DFT results

C_N-C_N in BN (F4̄3m, cubic) (charge -1, spin 1/2, about C2v symmetry, nucleus: B with 2 N at 1.55 Å and 2 C at 1.62 Å, 1.62 Å from the atom with the most spin) was studied in DD-PBE0 on HSE06 geometries, where its isotropic ¹¹B hyperfine coupling constant equals -21.6 MHz, its A_dip(¹¹B) (A∥ = A_iso + 2A_dip) equals 15.8 MHz, its CQ(¹¹B) equals -0.69 MHz and its site spin magnetisation (Voronoi-cell integration) equals 0.128 electrons.